Simulation summary

r2SCAN on r2SCAN+rVV10 geometries gives a surface O atom (bonded to 2 Hf, and to Zr of the adsorbate; 0.1 Å above the adsorbate-free surface's top heavy atom) beside the adsorbed product of the step ZrCl4 → ZrCl3* + Cl* on bare monoclinic HfO2(-111) (coverage 0.76 per nm²) (remark: the product may have lower forms) an initial-state Bader charge of O (no core hole) of -1.26 e and a Bader charge of O with the core hole (hole charge included) of -0.78 e.